Crystal & Symmetry & System & Functional & Remark & Result \\
\hline
CSZr$_2$ MAX phase & - & crystal structure from r2SCAN & LAK + Boltzmann transport with a constant mean free path & the same calculation in r2SCAN missed its lab check; so anisotropic that a polycrystal's value can lie far from the mean & ordinary R$_H$ (B ∥ a, B → 0, 295 K) -21.9 ×10⁻¹⁰ m³/C; weak-field ordinary Hall constant at 295 K for a c-axis field (positive if hole-like) -8.71 ×10⁻¹⁰ m³/C; direction-averaged ordinary low-field Hall coefficient R$_H$ at 295 K (negative for electrons) -17.5 ×10⁻¹⁰ m³/C \\
B$_2$Ir$_5$Sc$_2$Si & P4/mbm, tetragonal & crystal structure from r2SCAN & PBEsol + Boltzmann transport with a constant relaxation time & the same calculation in r2SCAN missed its lab check on Hall coefficients for a constant mean free path; so anisotropic that a polycrystal's value can lie far from the mean & ordinary R$_H$ (B ∥ a, B → 0, 295 K) -1.66 ×10⁻¹⁰ m³/C; weak-field ordinary Hall constant at 295 K for a c-axis field (positive if hole-like) -24.9 ×10⁻¹⁰ m³/C; direction-averaged ordinary low-field Hall coefficient R$_H$ at 295 K (negative for electrons) -9.41 ×10⁻¹⁰ m³/C \\
MoBe$_{12}$ intermetallic & I4/mmm, tetragonal & crystal structure from r2SCAN & PBEsol + Boltzmann transport with a constant relaxation time & the same calculation in r2SCAN missed its lab check on Hall coefficients for a constant mean free path; the mean Hall coefficient's sign depends on the scattering that is assumed & ordinary R$_H$ (B ∥ a, B → 0, 295 K) 5.58 ×10⁻¹⁰ m³/C; weak-field ordinary Hall constant at 295 K for a c-axis field (positive if hole-like) 13.0 ×10⁻¹⁰ m³/C; direction-averaged ordinary low-field Hall coefficient R$_H$ at 295 K (negative for electrons) 8.05 ×10⁻¹⁰ m³/C \\
B2 GaRh & Pm-3m, cubic & - & RPBE + Boltzmann transport with electron-phonon scattering & the same calculation in r2SCAN missed its lab check on Hall coefficients for a constant mean free path & weak-field ordinary Hall coefficient at 295 K 0.771 ×10⁻¹⁰ m³/C; 295 K carrier Hall mobility (phonon scattering only) 5.3 cm²/(V s) \\
Y$_3$Pt$_2$Ga$_9$ intermetallic & Immm, orthorhombic & relaxed using the r2SCAN functional, a the shortest axis and c the longest & r2SCAN with spin–orbit coupling + Boltzmann transport with a constant relaxation time & the same calculation in r2SCAN missed its lab check on Hall coefficients for a constant mean free path; a component's sign depends on the scattering that is assumed; so anisotropic that a polycrystal's value can lie far from the mean & ordinary R$_H$ (B ∥ a, B → 0, 295 K) 1.38 ×10⁻¹⁰ m³/C; ordinary Hall effect (OHE) coefficient in a weak b-axis magnetic field at 295 K (negative for electrons) 2.12 ×10⁻¹⁰ m³/C; weak-field ordinary Hall constant at 295 K for a c-axis field (positive if hole-like) 1.30 ×10⁻¹⁰ m³/C; direction-averaged ordinary low-field Hall coefficient R$_H$ at 295 K (negative for electrons) 1.60 ×10⁻¹⁰ m³/C \\
SnNb3S6 & P6322 & r2SCAN structure & HSE06 + Boltzmann transport with a constant relaxation time & the same calculation in r2SCAN missed its lab check on Hall coefficients for a constant mean free path; so anisotropic that a polycrystal's value can lie far from the mean & ordinary R$_H$ (B ∥ a, B → 0, 295 K) 3.44 ×10⁻¹⁰ m³/C; weak-field ordinary Hall constant at 295 K for a c-axis field (positive if hole-like) 14.2 ×10⁻¹⁰ m³/C; direction-averaged ordinary low-field Hall coefficient R$_H$ at 295 K (negative for electrons) 7.03 ×10⁻¹⁰ m³/C \\
LuIr$_2$ intermetallic & Fd-3m, cubic & crystal structure from r2SCAN & PBEsol + Boltzmann transport with a constant relaxation time & the same calculation in r2SCAN missed its lab check on Hall coefficients for a constant mean free path; the mean Hall coefficient's sign depends on the scattering that is assumed & weak-field ordinary Hall coefficient at 295 K -3.64 ×10⁻¹⁰ m³/C \\
HfCuGe$_2$ (hafnium copper germanide) & P4/nmm, tetragonal & crystal structure from r2SCAN & PBEsol + Boltzmann transport with a constant mean free path & the same calculation in r2SCAN missed its lab check & ordinary R$_H$ (B ∥ a, B → 0, 295 K) 6.07 ×10⁻¹⁰ m³/C; weak-field ordinary Hall constant at 295 K for a c-axis field (positive if hole-like) 2.07 ×10⁻¹⁰ m³/C; direction-averaged ordinary low-field Hall coefficient R$_H$ at 295 K (negative for electrons) 4.74 ×10⁻¹⁰ m³/C \\
MnP-type GePd & Pnma, orthorhombic & geometry optimized at the r²SCAN level, axis convention b < a < c & PBEsol + Boltzmann transport with a constant relaxation time & the same calculation in r2SCAN missed its lab check on Hall coefficients for a constant mean free path; a component's sign depends on the scattering that is assumed & ordinary R$_H$ (B ∥ a, B → 0, 295 K) -0.417 ×10⁻¹⁰ m³/C; ordinary Hall effect (OHE) coefficient in a weak b-axis magnetic field at 295 K (negative for electrons) -2.38 ×10⁻¹⁰ m³/C; weak-field ordinary Hall constant at 295 K for a c-axis field (positive if hole-like) 0.524 ×10⁻¹⁰ m³/C; direction-averaged ordinary low-field Hall coefficient R$_H$ at 295 K (negative for electrons) -0.756 ×10⁻¹⁰ m³/C \\
NaPd$_3$O$_4$ (sodium palladium oxide) & Pm-3n, cubic & crystal structure from r2SCAN & PBEsol + Boltzmann transport with a constant relaxation time & the same calculation in r2SCAN missed its lab check on Hall coefficients for a constant mean free path & weak-field ordinary Hall coefficient at 295 K 1.58 ×10⁻¹⁰ m³/C \\
B2 MgY & Pm-3m, cubic & crystal structure from r2SCAN & HSE06 + Boltzmann transport with a constant relaxation time & the same calculation in r2SCAN missed its lab check on Hall coefficients for a constant mean free path; the mean Hall coefficient's sign depends on the scattering that is assumed & weak-field ordinary Hall coefficient at 295 K 0.659 ×10⁻¹⁰ m³/C \\
Sr$_3$Al$_2$Si$_2$ (strontium aluminum silicide) & Immm, orthorhombic & relaxed using the r2SCAN functional, a the shortest axis and c the longest & LAK + Boltzmann transport with a constant relaxation time & the same calculation in r2SCAN missed its lab check on Hall coefficients for a constant mean free path; a component's sign depends on the scattering that is assumed; so anisotropic that a polycrystal's value can lie far from the mean; numerically unsure, as it hardly conducts in one direction & ordinary R$_H$ (B ∥ a, B → 0, 295 K) 11.0 ×10⁻¹⁰ m³/C; ordinary Hall effect (OHE) coefficient in a weak b-axis magnetic field at 295 K (negative for electrons) 1.67 ×10⁻¹⁰ m³/C; weak-field ordinary Hall constant at 295 K for a c-axis field (positive if hole-like) 5.52 ×10⁻¹⁰ m³/C; direction-averaged ordinary low-field Hall coefficient R$_H$ at 295 K (negative for electrons) 6.06 ×10⁻¹⁰ m³/C \\